DFT results

When Pb₃ZnSTe₂Se (space group Pm) (-2.4% [001] uniaxial strain) is calculated with GGA-PBEsol, the E$_{strained}$ − E$_{unstrained}$ is 1.550 meV per atom and the longitudinal stress in uniaxial tension (+) or compression (−) is -0.694 GPa. We ran r2SCAN meta-GGA on ORb$_2$Se$_2$Zn$_2$ (space group C2/m, #12) (+1% uniaxial strain parallel to [100]) and found that its static dielectric constant ε$_0$ is 9.5. We ran HSE06 hybrid DFT on F$_6$MgZn$_2$ (space group P$\bar{3}$1m, #162) (pressure: 12 GPa) and found that its calculated minimum direct band gap is 7.811 eV. When CsRb2Na3P2 (space group R-3m) is calculated with GGA-PBEsol, the C$_{33}$ is 32.87 GPa, the C$_{44}$ is 8.07 GPa, the VRH Poisson's ratio is 0.304, the polycrystalline longitudinal sound velocity is 2.887 km/s, the polycrystalline transverse sound velocity is 1.532 km/s and the θ$_D$^el is 155.8 K. We ran GGA-PBEsol on Br$_4$FrK$_3$ (space group Cmmm, #65) and found that its conduction-band effective mass is 0.36 m_0. We ran PET-MAD-S 1.6 (machine-learned potential) on NbRuV (space group I4mm, #107) and found that its isotropic shear modulus μ (Hill approximation) is 86.55 GPa, its Young's modulus (Voigt–Reuss–Hill average) is 225.9 GPa, its C$_{11}$ is 330.4 GPa, its C$_{12}$ is 134.7 GPa, its C$_{13}$ is 127.8 GPa and its C$_{33}$ is 300.4 GPa. We ran r2SCAN meta-GGA on magnesium boronitride (Mg$_3$BN$_3$) (space group P4/mmm, #123) (+3% (001) biaxial strain, out-of-plane dimension fixed) and found that its calculated band-gap energy is 0.46 eV. We ran HSE06 hybrid DFT on InHCl (space group I4/mmm) (at 2 GPa) (remark: doubtful: two programs disagree under PBEsol) and found that its cell length c is 15.65 Å, its crystal density is 3.707 g/cm^3, its average nearest-neighbor distance is 2.048 Å, its shortest Cl–X distance (X in the first shell) is 2.563 Å and its volumetric change is -26.43 %. When GeMgTe$_2$ (space group P6$_3$mc, #186) is calculated with DFT-LDA, the conduction-band effective mass is 0.27 m_0. When HfSn2PtS8 (space group C2/m) (-3% biaxial strain in the (100) plane) is calculated with GLLB-SC, the calculated band-gap energy is 1.35 eV. We ran GGA-PBEsol on PdPtW (space group Cmcm, #63) (+3.6% (100) biaxial strain) (remark: without LO-TO splitting) and found that its highest optical phonon frequency at Γ is 198 cm-1. When Pd2Ge (space group P4/nmm) is calculated with HISS, the calculated band-gap energy is 0.00 eV. When AsGa$_6$NP$_4$ (space group P3m1, #156) is calculated with PET-OMAD-S (machine-learned potential), the C$_{44}$ is 38.77 GPa, the VRH Poisson's ratio is 0.283, the empirical-model Hv is 6.346 GPa, the polycrystalline longitudinal sound velocity is 5.491 km/s, the polycrystalline transverse sound velocity is 3.023 km/s and the θ$_D$^el is 376.0 K. When AlAs$_3$In$_5$P$_3$ (space group P3m1, #156) is calculated with HSEsol, the calculated band-gap energy is 0.94 eV. When Ca$_2$GaInP$_2$ (space group P4mm, #99) (pressure: 3 GPa) is calculated with HISS (remark: without LO-TO splitting), the highest optical phonon frequency at Γ is 412 cm-1. When Cd2HfSnO6 (space group R3) is calculated with r2SCAN meta-GGA, the formation energy is -2.20 eV/atom. We ran rev-vdW-DF2 on Sn2In2STe4 (space group P-3m1) and found that its N(E) within ~0.2 eV of E$_F$ is 0.203 states/eV per atom. We ran HSE06+D3(BJ) on Bi$_2$MgTe$_4$ (space group R$\bar{3}$m, #166) (+3.6% [0001]/[1$\bar{1}$00] shear strain) and found that its calculated band-gap energy is 0.92 eV. We ran r2SCAN+SOC on Ir6SnPb5 (space group R32) and found that its formation energy is 0.16 eV/atom. We ran vdW-DF-cx on AsLi$_2$Na (space group Fm$\bar{3}$m, #225) and found that its V/N is 17.0 A^3/atom. We ran GGA-PBEsol on CdMg$_4$S$_4$Se (space group I$\bar{4}$m2, #119) (-4.5% (110) biaxial strain, out-of-plane dimension fixed) and found that its minimum optical phonon frequency ω$_{min}$ at the Γ point (imaginary modes negative) is 41.53 cm-1, its mean clamped-ion dielectric constant is 4.666 and its isotropically averaged refractive index n(λ → ∞) is 2.160. When F$_6$NaRb$_2$Zn (space group Fm$\bar{3}$m, #225) is calculated with HSE06 hybrid DFT, the V/N is 15.5 A^3/atom. When Ba₂HFI₂ (space group P4̄m2) (+1.6% [110] uniaxial strain, lateral dimensions fixed) is calculated with DD-r2SCANH, the calculated minimum direct band gap is 5.668 eV. When AlC$_2$Mo$_2$V (space group P6$_3$/mmc, #194) (using the TiMo$_2$AlC$_2$ cell parameters) is calculated with LAK, the calculated band-gap energy is 0.00 eV.